compound	space group	system	method	remark	result	experiment
TaRuN	P4/nmm, #129	-	PET-OMat-S (machine-learned potential)	-	highest Γ-point phonon frequency of the simulation cell 602.3 cm-1	-
Ag2B2TeSe3	C2	-	HSE06 hybrid DFT	-	highest Γ-point phonon frequency of the simulation cell 597.9 cm-1	-
AlN	P42/mnm	-	vdW-DF3-opt2	-	highest Γ-point phonon frequency of the simulation cell 804.7 cm-1	-
Rb2Au2Se3S	Amm2, #38	-	r2SCAN meta-GGA	-	highest Γ-point phonon frequency of the simulation cell 310.3 cm-1; formation energy referenced to the P4/mbm phases of RbAuS2 and RbAuSe2 3.682 meV/atom	-
SbF3	Cmcm, #63	-	DFT (PBEsol)	-	highest Γ-point phonon frequency of the simulation cell 457.5 cm-1	-
fcc Ru	-	-	r2SCAN meta-GGA	-	highest Γ-point phonon frequency of the simulation cell 139.9 cm-1; ν (Hill average) 0.260; aggregate compressional wave velocity V_P 6.914 km/s; speed of sound (shear waves, polycrystal) 3.939 km/s; θ_D from elastic constants 546.0 K	Ru (P63/mmc): Debye temperature 600 K (0 K); Ru (hcp, P63/mmc): Poisson's ratio 0.251, longitudinal speed of sound 6534 m/s, transverse speed of sound 3740 m/s, or 3.74 km/s
RbNaAu2SeS	Amm2, #38	-	r2SCAN meta-GGA	-	highest Γ-point phonon frequency of the simulation cell 334.3 cm-1	-
Ga4As2BiP	I-4, #82	-	SOGGA	-	highest Γ-point phonon frequency of the simulation cell 330.0 cm-1; formation energy referenced to the I-42d phases of Ga2AsBi and Ga2AsP 34.22 meV/atom	-
ZnGa2SiAs3P	Cm, #8	-	MACE-MPA-0 (machine-learned potential)	-	highest Γ-point phonon frequency of the simulation cell 416.7 cm-1; formation energy referenced to the I-42m phases of ZnGa2SiAs4 and ZnGa2SiP4 -0.920 meV/atom	-
KNaLiAsS4	I-4, #82	-	optPBE-vdW	-	highest Γ-point phonon frequency of the simulation cell 379.6 cm-1	-
InGa3O6	Cm, #8	-	HSE06 hybrid DFT	-	highest Γ-point phonon frequency of the simulation cell 750.5 cm-1	-
BeCu2SnS4	I-4	-	r2SCAN meta-GGA	-	highest Γ-point phonon frequency of the simulation cell 504.1 cm-1	-
InGaPAs	Pmn21, #31	-	DFT (PBEsol)	-	highest Γ-point phonon frequency of the simulation cell 352.5 cm-1	-
SiGeS3Se	P1, #1	-	rVV10	doubtful: it relaxed to a cell whose proportions differ from the given one's by over 8%	highest Γ-point phonon frequency of the simulation cell 518.2 cm-1; formation energy referenced to the Cm phases of Si2S3Se and Ge2S3Se 5.435 meV/atom	-
K2BiF6	P-3m1	-	AM05	-	highest Γ-point phonon frequency of the simulation cell 460.8 cm-1	-
CuGa2AsS2	I-4m2, #119	-	DFT (PBEsol)	-	highest Γ-point phonon frequency of the simulation cell 344.6 cm-1	-
H8N2IBr	P4mm	-	SevenNet-l3i5+D3(BJ) (machine-learned potential)	-	highest Γ-point phonon frequency of the simulation cell 3109 cm-1; formation energy referenced to the P4/nmm phases of H4NI and H4NBr 2.884 meV/atom	-
NbVF6	I4/mmm, #139	+1% [110] uniaxial strain	r2SCAN meta-GGA	-	highest Γ-point phonon frequency of the simulation cell 595.4 cm-1; largest atomic spin magnetic moment 2.256 Bohr magnetons; energy difference ΔE with respect to the unstrained lattice 1.199 meV/atom; uniaxial stress (+ tensile, − compressive) 2.325 GPa	-
Mg3ZnHg2O6	Pm, #6	-	HSE06 hybrid DFT	-	highest Γ-point phonon frequency of the simulation cell 714.1 cm-1; formation energy referenced to the R-3m phases of Zn2HgO3 and Mg2HgO3 -1.232 meV/atom	-
Cd7S4TeSe2	Cm, #8	-	DFT (PBEsol)	-	highest Γ-point phonon frequency of the simulation cell 285.5 cm-1; formation energy referenced to the Imm2 phases of Cd7S4Se3 and Cd7S4Te3 1.408 meV/atom	-
Zn2SiO4	Cmc21	-	rigid-ion Morse (force field)	-	highest Γ-point phonon frequency of the simulation cell 881.4 cm-1	-
AlInN2	P-4m2, #115	-	r2SCAN meta-GGA	-	highest Γ-point phonon frequency of the simulation cell 663.2 cm-1; formation energy referenced to the F-43m phases of AlN and InN 64.17 meV/atom	-
CsPO3	Immm, #71	-	MACE-MPA-0+D3(BJ) (machine-learned potential)	-	highest Γ-point phonon frequency of the simulation cell 1178 cm-1	-
Zr2TeSe	Imma, #74	-	SevenNet-l3i5 (machine-learned potential)	-	highest Γ-point phonon frequency of the simulation cell 208.4 cm-1; formation energy referenced to the P4/nmm phases of ZrSe and ZrTe -12.61 meV/atom	-
LiScSTe	P3m1, #156	-	r2SCAN meta-GGA	-	highest Γ-point phonon frequency of the simulation cell 394.6 cm-1	-
KMnO2	P2/c, #13	-	DFT (PBEsol)	-	highest Γ-point phonon frequency of the simulation cell 610.9 cm-1; largest atomic spin magnetic moment 3.173 Bohr magnetons	-
Sr2WO5	C2/c, #15	under biaxial strain of -1.2% in the (001) plane	DFT (PBEsol)	-	highest Γ-point phonon frequency of the simulation cell 866.8 cm-1; energy difference ΔE with respect to the unstrained lattice 2.047 meV/atom; mean in-plane stress σ_∥ (positive = tensile) -1.956 GPa	-
ZrMnCoSi	F-43m, #216	-	r2SCAN meta-GGA	-	highest Γ-point phonon frequency of the simulation cell 346.6 cm-1	-
NaLiO	Cmmm	-	MACE-MPA-0+D3(BJ) (machine-learned potential)	-	highest Γ-point phonon frequency of the simulation cell 616.0 cm-1	-
In4AsBi3	Pmm2	-	r2SCAN meta-GGA	-	highest Γ-point phonon frequency of the simulation cell 193.8 cm-1	-
PbCd4TeSe4	Cm, #8	-	r2SCAN meta-GGA	-	highest Γ-point phonon frequency of the simulation cell 187.6 cm-1; formation energy referenced to the Imm2 phases of PbCd4Te5 and PbCd4Se5 1.89 meV/atom	-
LuSbO3	R3m, #160	-	r2SCAN meta-GGA	-	highest Γ-point phonon frequency of the simulation cell 722.4 cm-1	-